DFT results

LAK ΔSCF on r2SCAN geometries run on InGaZnO4 in the amorphous phase, O atom (neighbours Zn at 1.87 Å (which has 4 O), Zn at 1.87 Å (3 O), In at 2.05 Å (5 O); 2.54 Å from the defect) at an O vacancy (charge +2; the missing O was bonded to 1 In, 1 Ga and 1 Zn; nearest metals In at 2.1 Å, Zn at 2.2 Å, Ga at 2.4 Å, Zn at 2.9 Å and Zn at 3.0 Å) (remark: not checked against measurements; a learned potential made the glass; without the cell's charged background, about 0.2 eV higher per unit of positive charge) finished: core-level O 1s binding-energy shift (relative to its element's mean in the defect-free film) = -0.32 eV
HISS run on oxygen vacancy (V_O) close to the interface between amorphous SiO2 and amorphous InGaZnO4 (model 2), 3.2 Å into the amorphous InGaZnO4 from interface 1, total charge +1, reaction: H in the O vacancy → the vacancy + H on a nearby anion (remark: one path at one site in one model; an end point may not be fully relaxed; not checked against measurements) finished: forward barrier = 1.50 eV, reverse barrier = 0.50 eV, reaction energy (final less initial state) = 0.99 eV
HSE06 ΔSCF on r2SCAN+rVV10 geometries run on (101) face of alpha-cristobalite SiO2 carrying 4.9 hydroxyls per square nanometre as single silanols, C atom (bonded to H and 3 C; one of 3 alike) of intact adsorbed Al(iBu)3, adsorption density 0.61 nm⁻² (remark: its lab check passed, but had no case like this) finished: core-level C 1s binding energy (from the vacuum level of the adsorbate-free surface, calibrated to one measured line) = 289.74 eV
B3LYP-D4/C-PCM with no outer waters run on dication [Al(C2H3O3)(H2O)4]²⁺ in water, octahedral, singlet, ligand bound by 1 alcohol OH and 1 carboxyl O, protonated at coordinated alcohol O; ligand, in any protonation state: glycolate finished: bond length from Al to the ligand's carboxyl O = 1.843 Å, bond length from Al to the ligand's alcohol OH = 1.911 Å, shortest bond length from Al to water = 1.892 Å, longest bond length from Al to water = 1.935 Å
r2SCAN+rVV10 run on rutile-type TiO2, (110) film clamped to the lattice of RuO2, space group Cmm2, the ideal rutile cell's axes a ≤ b (remark: not checked against measurements) finished: lattice constant a = 4.498 Å, lattice constant b = 4.498 Å, lattice constant c = 3.106 Å, volume per formula unit = 31.42 Å³, largest deviation of a cell angle from 90° = 0.8 degrees
RPBE//rev-vdW-DF2 run on COH(ads) → CO(ads) + H(ads) on the Ru(0001) surface finished: activation barrier from the adsorbed reactant = 1.12 eV
r²SCAN run on TaN (tantalum nitride) in No. 187, free-standing 0.61 nm diameter [2-1-10] nanowire, 8 atoms per unit cell, composition Ta4N4, T = 300 K, transport along the wire axis (remark: not checked against measurements; magnetic here, unlike the bulk, perhaps spuriously) finished: ballistic conductance = 3.00 G₀, ballistic conductance per cross-sectional area = 0.791 ×10¹⁵ S/m², ratio to the bulk's ballistic conductance per area = 22.1, ratio to the bulk's conductivity (at the same constant relaxation time) = 25.0, share of the ballistic conductance in the better-conducting spin channel = 50 %
r2SCAN+rVV10 run on freestanding (111)-oriented Hf0.5Zr0.5O2 thin film 5 cation layers thick, cut from the ferroelectric orthorhombic Pca2_1 phase, polar c axis, layer-by-layer Hf/Zr ordering, 3 adsorbed NH3 per face per 45 Å² surface unit cell (remark: not checked against measurements) finished: mean bond length of O bound to 4 cations (at the polarization's negative face) = 2.19 Å, mean Bader charge of O bound to 4 cations (at the polarization's negative face) = -1.34 e
transition-state theory on ωB97M(2)//PBE0-D3(BJ) run on gas-phase reaction WBr4 + NH3 → WBr3(NH2) + HBr (remark: not checked against measurements; the barrier from the reactants' complex may be much higher) finished: log10 of the rate per molecule in s⁻¹ under 100 Pa of the co-reactant (200 °C) = -3.3, log10 of the rate per molecule in s⁻¹ under 100 Pa of the co-reactant (300 °C) = -2.1, log10 of the rate per molecule in s⁻¹ under 100 Pa of the co-reactant (400 °C) = -1.2
GGA-PBEsol run on ZrO2 in space group Pca2₁ (No. 29), (011) film, equibiaxial strain +2% (tensile positive) (remark: not checked against measurements) finished: mean static permittivity (at fixed strain) = 28.8, static permittivity normal to the film (at fixed strain) = 30.2, mean optical permittivity = 5.51, static permittivity along the long axis a (at fixed strain) = 24.1, static permittivity along b (at fixed strain) = 31.2, static permittivity along the polar axis c (at fixed strain) = 31.1
optB88-vdW//rev-vdW-DF2 run on Ni(CO)4_ad on the NiAl(110) facet terminated by both Al and Ni in the presence of 12.8 preadsorbed aluminum atoms per nm², in-plane cell area 0.94 nm² (remark: the same calculation in rev-vdW-DF2 missed its lab check on clean surfaces; the surface itself rearranges; an adsorbed state may be short-lived) finished: adsorption energy (negative if bound) = -0.94 eV
r2SCAN-D4//ωB97X-D3(BJ) run on gas-phase oxidative addition MoCp2 + Si2H6 → Mo(SiH3)2Cp2 (remark: the same calculation in ωB97M-V missed its lab check on transition metals' reaction enthalpies) finished: reaction enthalpy at 298 K = -169.8 kJ/mol